Simulation summary

| Compound | Space group | Theory | Effective hole mass parallel to the ab plane [m0] | Hole eff. mass (c direction) [m0] |
|---|---|---|---|---|
| PdAgCsBr<sub>6</sub> | #149 | r²SCAN+rVV10 | 11 | 12 |